Computed values

We ran r2SCAN+rVV10 on HBr/β-Ga2O3(010) (reconstructed, initially bare, HBr coverage 0.7 nm⁻²) (1.37 nm² cell) and found that its number of broken back bonds per cell is 0.0.
We ran r²SCAN on a Si dangling bond (backed by two Ge and one O) near the interface of HfO2/SiO2 on Si0.75Ge0.25(001) strained to Si (0.4 Å into the Si0.75Ge0.25 from interface 4, the lower (001) face of Si0.75Ge0.25 against SiO2, total charge 0, reaction: Si-H + HF → Si-F + H2) (remark: one path at one site in one model; the products have a lower arrangement; only H's modes are counted; not checked against measurements) and found that its change in forward barrier height due to zero-point energy, for hydrogen is -0.130 eV, its ΔZPE of the forward barrier for D is -0.092 eV, its zero-point correction to the reverse barrier with hydrogen is 0.011 eV, its zero-point correction to the reverse barrier with deuterium is 0.008 eV, its ZPE correction to the reaction energy (H) is -0.141 eV and its zero-point energy correction to the reaction energy, with deuterium is -0.099 eV.
When an O atom (bonded to 1 In, 1 Ga and 2 Zn at 1.91 to 2.16 Å) in amorphous In-Ga-Zn oxide (In:Ga:Zn = 2:2:1) (defect-free, quenched sample 6) is calculated with r²SCAN (remark: such values missed their lab check; a learned potential made the glass), the ¹⁷O NMR quadrupolar coupling parameter C_Q is 1.89 MHz and the asymmetry parameter η of the electric field gradient tensor is 0.82.
We ran HSE06 on Sn on Hf's site in monoclinic HfO2 [P21/c] (in its lowest form at each charge) (remark: it may have changed its form; not checked against measurements) and found that its ε(0/-2) − E_VBM at -2% biaxial (001) strain is 4.841 eV.
We ran PBEsol ΔSCF on HSE06 geometries on a Si atom (bonded to 1 F at 1.60 Å and 3 C at 1.83 to 1.86 Å; bonded to the added F; 0.9 Å into the 4H-SiC from the interface) at a Si dangling bond (backed by three C) with added F (charge 0; 0.2 Å into the 4H-SiC from the interface) in a stack of SiO2 on 4H-SiC(11-20) (remark: atoms' shifts narrowly missed their lab check; one small model of the interface; the frozen core made Si's shifts 12% too large in test molecules) and found that its Si 2p core-level shift relative to the mean binding energy inside defect-free 4H-SiC is 0.67 eV, its ΔE_init(Si 2p) relative to the mean binding energy inside defect-free 4H-SiC is 0.29 eV and its screening contribution to the Si 2p binding-energy shift, referenced to the average peak position inside the 4H-SiC without the defect is 0.38 eV.
When fcc Cu(100) with 7.8 O atoms per nm², deposited at random and annealed (mean of 2 samples, 102 Å² surface cell) is calculated with PBEsol + Boltzmann transport (remark: the same calculation in r2SCAN missed its lab check), the 1 − p, with p the Fuchs specularity parameter (0 for specular reflection) is 0.766 and the resistivity increase due to surface scattering times film thickness, per surface, for thick films is 8.78 μΩ cm nm.
We ran RPBE//rev-vdW-DF2 on CC(O)CHCO adsorbed on Rh(211) (remark: the same calculation in rev-vdW-DF2 missed its lab check) and found that its formation energy (gas-phase references: CH4, H2O, H2) is 6.71 eV.
When the O–W pair (neutral atoms, isolated) (lowest electronic state found, head-on collision, by centre-of-mass energy) is calculated with scalar-relativistic r2SCAN (remark: not checked against measurements; lacks spin-orbit coupling, which matters here), the r_min(E = 1 eV) is 1.298 Å, the r_min(E = 3 eV) is 1.268 Å, the r_min(E = 10 eV) is 1.189 Å, the r_min(E = 30 eV) is 1.058 Å and the r_min(E = 100 eV) is 0.863 Å.
We ran r²SCAN on delta′-Al3Li [Pm-3m] and found that its cell length a is 4.001 Å. In the lab, it shows a = 4.01 Å (δ' (L1_2), precipitate in Al-Li alloys).
We ran rev-vdW-DF2 on r2SCAN+rVV10 geometries on one W atom on a substrate-free GaSe single layer with an isolated Se vacancy in the uppermost Se plane (remark: not checked against measurements; a trap on the path costs more to leave; assumes that the spin changes freely; leaving the opening costs more) and found that its ΔE‡ for downward passage through the sheet, relative to the landing site on the upper face is 2.50 eV and its penetration barrier from below, relative to the landing site is 3.59 eV.
When the reaction H2O(g) → OH* + H* (dissociative adsorption; OH goes to the Si atom and H to the Ge atom) at neighbouring atoms of two dimers in one row (bare Si and bare Ge) on clean Si(001) 2×1 (2.36 nm² cell) is calculated with r2SCAN+rVV10, the ΔZPE of the transition state relative to the separated reactants is -0.05 eV.
When an O atom (bonded to 1 In, 1 Ga and 1 Zn; 2.75 Å from the defect) at an O vacancy holding two H (charge +2; as one H on metal and a hydroxyl; the missing O was bonded to 2 Ga and 1 Zn; nearest metals Ga at 1.8 Å, Ga at 1.9 Å, Zn at 2.1 Å, Ga at 2.5 Å and Ga at 3.7 Å) in a-InGaZnO (In:Ga:Zn = 2:1:1) is calculated with LAK on r2SCAN geometries (remark: such values missed their lab check; a learned potential made the glass), the ¹⁷O NMR quadrupolar coupling parameter C_Q is 4.65 MHz.